First-principles data

r2SCAN on r2SCAN+rVV10 geometries run on unsupported (001) nanosheet comprising 6 cationic layers of orthorhombic Pca21-HfO2, polar axis c, 1×2 cell, with 2 × (OH⁻ added on the positive face and H⁺ added on the negative face), doped with 1 N for O and 1 F for O per 52 Å² cell, dopants in the outermost cation layer at the polarization's negative face (remark: not checked against measurements) finished: solution energy (taking up HF and NH3 and giving off H2O) = 0.137 eV per N
r2SCAN on r2SCAN+rVV10 geometries run on a free-standing (100) film of 6 cation layers cut from polar orthorhombic (Pca21) ZrO2, polar axis c, 1×2 cell, bare, doped with 2 N for O and 1 O vacancy per 51 Å² cell, dopants in the middle layers (remark: not checked against measurements; the doped film is only metastable) finished: ΔE_sol (reactant NH3, product H2O) = 3.277 eV per N, vacuum-level step change abs(ΔE_vac(doped) − ΔE_vac(undoped)) = 0.15 eV
one-shot HSE06 on r2SCAN+rVV10 orbitals and geometries run on freestanding (-111)-oriented monoclinic Hf0.5Zr0.5O2 (P21/c) thin film with a thickness of 6 cation layers, Hf and Zr in alternate planes, bare, doped with 2 N for O and 1 O vacancy per 44 Å² cell, dopants in the middle layers (remark: not checked against measurements) finished: ΔE_sol (reactant NH3, product H2O) = 2.990 eV per N